Calculated properties

Crystal, Symmetry, Case, Functional, Result, lab value
MoIr8, -, "slab cut parallel to the (100) plane, roughly 8 Å in thickness, corresponding to a {110} face of the cubic parent", PBEsol, a 3.834 angstrom; unit-cell parameter b 8.147 angstrom; mean nearest-neighbour distance 2.602 angstrom; geometric thickness (center to center of the outermost atoms) 6.573 angstrom, -
Cu2HgSnTe4, I-42m, "W substituting for Hg, 1 in 4", r2SCAN, a 6.265 angstrom; unit cell dimension c 12.30 angstrom; average distance from the dopant site to its 4 nearest neighbors 2.606 angstrom; relative variation of the volume per atom -0.360 %, -
tantalum(IV) sulfide, "C2/m, No. 12", -, rVV10, a 5.900 angstrom; unit-cell parameter b 3.403 angstrom; unit cell dimension c 12.22 angstrom; crystal density 6.731 g/cm3; mean nearest-neighbour distance 2.498 angstrom; average bond length from S to its 3 closest atoms 2.498 angstrom, "TaS2 (hexagonal, P63/mmc): density = 6.86 g/cm³"
Si2GeSn, "P3m1, No. 156", "substitutional bismuth impurity at the tin site (next to 3 Ge and 1 Si), 1-in-12 replacement", r2SCAN, a 4.108 angstrom; unit cell dimension c 20.02 angstrom; average distance from the dopant site to its 4 nearest neighbors 2.694 angstrom; relative variation of the volume per atom 0.735 %, -
MgNi2O4, "C2/m, No. 12", "substitutional germanium impurity at the nickel site (site 1 of 3), 1-in-8 replacement", r2SCAN, a 10.11 angstrom; unit-cell parameter b 5.801 angstrom; unit cell dimension c 5.822 angstrom; average distance from the dopant site to its 6 nearest neighbors 1.899 angstrom; relative variation of the volume per atom 1.044 %, -
Cd9SnSe8, "R3m, No. 160", dopants on mutually distant sites, r2SCAN, a 12.95 angstrom; unit cell dimension c 21.97 angstrom; shortest Sn–Sn distance 7.458 angstrom, -
TlSe-type InGaTe2, "I4/mcm, No. 140", "substitutional tantalum impurity at the indium site, 1-in-8 replacement", r2SCAN, a 8.230 angstrom; unit cell dimension c 6.919 angstrom, -
NbCu2, "P6/mmm, No. 191", -, r2SCAN, a 4.264 angstrom; unit cell dimension c 2.579 angstrom; crystal density 8.996 g/cm3; mean nearest-neighbour distance 2.501 angstrom; closest atom–atom distance 2.462 angstrom, -
K5AuO2Te, "P4/mmm, No. 123", -, HSE06, a 5.400 angstrom; unit cell dimension c 9.281 angstrom; crystal density 3.388 g/cm3; mean nearest-neighbour distance 2.566 angstrom; average bond length from K to its 2 closest atoms 2.697 angstrom, -
HgGeSb2, "I-42d, No. 122", "substitutional boron impurity at the germanium site, with 25% boron", r2SCAN, a 6.274 angstrom; unit cell dimension c 12.04 angstrom; average distance from the dopant site to its 4 nearest neighbors 2.329 angstrom; relative variation of the volume per atom -6.061 %, -
Au3Cu, Pm-3m, -, PBEsol, a 3.975 angstrom; crystal density 17.30 g/cm3; mean nearest-neighbour distance 2.811 angstrom; closest atom–atom distance 2.811 angstrom, a = 3.985 Å (cP4)
MgZnRhO4, "Imma, No. 74", "substitutional indium impurity at the zinc site, 1-in-4 replacement", r2SCAN, a 5.939 angstrom; unit-cell parameter b 6.119 angstrom; unit cell dimension c 8.442 angstrom; average distance from the dopant site to its 4 nearest neighbors 2.047 angstrom; relative variation of the volume per atom 2.047 %, -
LaRu2Ga2B, P4/mmm, "Li substituting for Ga, 1 in 8", r2SCAN, a 4.201 angstrom; unit cell dimension c 5.620 angstrom; average distance from the dopant site to its 5 nearest neighbors 2.620 angstrom; relative variation of the volume per atom 0.045 %, -
MnCo2CuN, P2/m, "Ag substituting for Cu, 1 in 6", PBEsol, a 3.699 angstrom; unit-cell parameter b 3.696 angstrom; unit cell dimension c 3.741 angstrom; average distance from the dopant site to its 12 nearest neighbors 2.716 angstrom; relative variation of the volume per atom 1.352 %, -
zinc molybdate, "P2/c, No. 13", "substitutional rhodium impurity at the zinc site, 1-in-4 replacement", r2SCAN, a 4.655 angstrom; unit-cell parameter b 5.721 angstrom; unit cell dimension c 4.900 angstrom; average distance from the dopant site to its 6 nearest neighbors 2.059 angstrom; relative variation of the volume per atom -0.212 %, -
Ta2Co, "I4/mcm, No. 140", "substitutional lead impurity at the cobalt site, 1-in-8 replacement", r2SCAN, a 6.206 angstrom; unit cell dimension c 4.982 angstrom; average distance from the dopant site to its 10 nearest neighbors 2.760 angstrom; relative variation of the volume per atom 4.533 %, -